Simulation summary

formula  symmetry  system  theory  remark  theoretical E_gap [eV]  measured
MgMnSe₂  P4/mmm  5 GPa  HSE  not the ground state; doubtful  0.81  -
PbTaNbV₂O₁₁  R3m  -  DD-PBE0  -  4.11  -
PICl₆  P4̄2₁m  -  HSE06+D3  -  3.38  -
GeTeF₆  R3̄  -  optB86b-vdW  -  1.52  -
Ag₂HgSiSTe₃  Cm  -  HSE  -  1.12  -
V₅CoSi₂  P4̄m2  -  HSE  -  0.00  -
GdZnAsO  P4/nmm  -  HSE  -  1.77  -
Cd3HgS2Se2  R3m  +1.6% biaxial strain in the (11-20) plane, other dimensions held  r²SCAN  -  0.50  -
Co₂Ni₂AlSn  Pmc2₁  -  PBEsol+DMFT  -  0.00  -
MoO₃-II  -  -  HSE  -  3.23  MoO3 (Pnma): optical gap 3.05 eV (direct edge, optical spectra)
Rh3CuZn4  Cmcm  -  BEEF-vdW  -  0.00  -
Mg₄AlGaO₇  P6₃/mmc  -  GGA-PBEsol  -  2.95  -